Formula	Case	Method	Remark	C_Q (e²qQ/h) of ⁶⁷Zn [MHz]
low-density a-InGaZnO₄ (ρ = 5.53 g/cm³)	Zn atom (bonded to 5 O at 1.88 to 2.47 Å), sample 3, generated by quenching, no defect introduced	HSE06 on r2SCAN geometries	such values missed their lab check; a learned potential made the glass	21.9